Simulation summary

Within r²SCAN, K₂ZrO₃ (potassium metazirconate) (Pnma, no. 62) is found to have a net magnetic moment of 0.00 μB/atom.
Y₃Th (P6₃/mmc, no. 194) was studied in r²SCAN (remark: the magnetic order is undecided), where its net magnetic moment equals 0.28 μB/atom.
Within Boltzmann equation in r2SCAN+rVV10, Ba₂BiInS₅ (Cmc2₁, no. 36) is found to have a share of the lattice thermal conductivity that is tunnelling between modes at 300 K by the Boltzmann equation in r2SCAN of 9.41 %, a ratio of the best direction's lattice thermal conductivity to the worst's at 300 K by the Boltzmann equation in r2SCAN of 2.75, a lattice thermal conductivity in its worst direction at 300 K by the Boltzmann equation in r2SCAN of 1.02 W/(m K), a mean width of the phonons, as a share of their frequency, at 300 K by the Boltzmann equation in r2SCAN of 2.78 % and a mean lattice thermal conductivity at 300 K by the Boltzmann equation in r2SCAN of 1.66 W/(m K).
RuTaO₄ (C2/m, no. 12) (gap: HSE06, wavelength: 248, period: 100, width: 30, height: 150) was studied in r2SCAN, with independent particles, where its film's refractive index n at 248 nm equals 2.55 and its film's extinction coefficient k at 248 nm equals 0.72.
GdZnGa₃ (Pm3̄m, no. 221) was studied in r2SCAN+rVV10, where its volume equals 18.5 Å³/atom.
Within r²SCAN, Mn3Co4Ge (I4/mmm) is found to have a density of 8.55 g/cm³, an energy above competing phases of 37 meV/atom, a cohesive energy of 4.25 eV/atom and a states at Fermi level of 0.63 per eV per atom.
Within linear response in r2SCAN, Hf₄GaC₂ (P6₃/mmc, no. 194) is found to have an electron-phonon coupling λ of 0.34.
Ga₄GeSb₂Se (I4̄, no. 82) was studied in r2SCAN, averaged at 300 K, over all directions, where its mean hole mass equals 0.35 mₑ.
Within HSE06+D3, ordered Bi₂Se₁.₅S₁.₅ (R3m, no. 160) is found to have a formation energy of -0.41 eV/atom.
Y6IrS5 (C2/m) was studied in r²SCAN, where its net magnetic moment equals 0.00 μB/atom.
a (101̄1)-oriented LaAuCd surface (P6̄2m, no. 189) was studied in r²SCAN, where its surface energy equals 0.99 J/m2.
Within r²SCAN, Ni₆Rh₇ (R3̄m, no. 166) is found to have a volume of 13.8 Å³/atom.
Within AMSET without the carriers' screening of phonons (r2SCAN's bands fitted to HSE06's, with spin-orbit coupling), β-indium(II) selenide (P6₃/mmc, no. 194) is found to have a share of polar phonons in the pure crystal's scattering of electrons at 600 K of 96 %, a ratio of the best axis's peak power factor with electrons at 600 K by AMSET to the worst axis's at that doping of 1.3, a peak power factor with electrons at 600 K by AMSET along the best axis of 6.4 μW/(cm K²), a conductivity with 10¹⁹ electrons per cm³ at 600 K by AMSET of 251 S/cm and a mobility with 10¹⁹ electrons per cm³ at 600 K by AMSET of 157 cm²/(V s).
Hf₂AlC MAX phase was studied in isotropic Eliashberg theory in r2SCAN, where its superconducting temperature by isotropic Eliashberg theory equals 0.0 K.
Within HSE, Ba₃CoO₅ (I4/mcm, no. 140) is found to have a computed least direct gap of 2.06 eV.
Ti₂SiAsTe₂ (P4̄m2, no. 115) was studied in r2SCAN+rVV10, where its bulk modulus equals 52 GPa.
Within r²SCAN, Mg₅VRh₆ (Cmmm, no. 65) is found to have a formation energy of -0.53 eV/atom.
TaPtSi (Pnma, no. 62) was studied in r2SCAN, intrinsic part, bands filled at 300 K, where its spin Hall conductivity in r2SCAN with the spin along its own flow equals 140 ħ/e S/cm and its spin Hall conductivity in r2SCAN equals 121 ħ/e S/cm.
The (110) surface of FeCo2 (I4/mmm) was studied in r²SCAN, where its surface energy equals 2.62 J/m2.
Cu2MgSnSe4 (I-4) was studied in r2SCAN with the gap of HSE06, with independent particles, where its highest principal refractive index at 1550 nm equals 3.17.
Within GGA-PBEsol, Ti₃O (P3̄1c, no. 163) is found to have a phonon-limited resistivity at 300 K of 125.7 μΩ cm.
orthorhombic trizirconium tetranitride was studied in HSE, where its computed least direct gap equals 1.99 eV. In experiments on Zr3N4 (cubic Th3P4 type, I-43d), the band gap is 1.6 eV (direct; spectroscopy combined with theory, soft X-ray spectroscopy).
Within r2SCAN+rVV10, K₄GeSe₄ (P4̄3n, no. 218) (remark: without LO-TO splitting) is found to have a highest zone-center phonon frequency of 290 cm-1.
Within r²SCAN, ZrNbO₄F (P222₁, no. 17) is found to have a density of 4.75 g/cm³, an energy above competing phases of 37 meV/atom and a cohesive energy of 6.82 eV/atom.
GaTiTaO₆ (P4₂nm, no. 102) was studied in an independent-particle absorption spectrum (r2SCAN, shifted to HSE06's gap), where its computed height of the onset of absorption above the band gap equals 0.84 eV, its birefringence at 589 nm equals 0.136 and its refractive index at 589 nm equals 2.28.
Within phonons alone in r2SCAN, at 300 K, Zr₆N (R3̄, no. 148) is found to have a mean free path of electrons at 300 K in r2SCAN of 2.7 nm.
KTa₂Te₄ (C2/m, no. 12) was studied in r2SCAN+rVV10, where its density equals 7.32 g/cm³, its energy above competing phases equals 7 meV/atom, its cohesive energy equals 4.51 eV/atom and its states at Fermi level equals 0.48 per eV per atom.
a (0001)-oriented CrCo₃ surface (P6̄m2, no. 187) was studied in r²SCAN, where its surface energy equals 2.18 J/m2.
Within rev-vdW-DF2, AsSe2 (P21) is found to have a net magnetic moment of 0.00 μB/atom.
ordered ZnGeAs₁.₅P₀.₅ (C2, no. 5) was studied in r2SCAN+rVV10, where its bulk modulus equals 76 GPa.
Cd2Zn2Te3Se (C2) was studied in HSEsol, where its computed band gap equals 1.69 eV.
a (331)-oriented Y₄IrCd surface (F4̄3m, no. 216) was studied in r²SCAN, where its surface energy equals 1.18 J/m2.